Calculated properties

crystal & system & method & remark & result \\
\hline
gaseous TiCl3(NSi2H6) & name: trichloro(disilylamido)titanium & binary-encounter-Bethe (BEB) theory on G0W0 levels//ωB97X-D3(BJ) & not checked against measurements & peak total electron-impact ionisation cross-section 23.9 Å²; electron impact energy at maximum σ_ion 68 eV \\
gaseous SiH2I2 & name: diiodosilane & binary-encounter-Bethe (BEB) theory on Hartree-Fock orbitals with an ωB97M-V threshold & this method missed its lab check & peak total electron-impact ionisation cross-section 14.1 Å² \\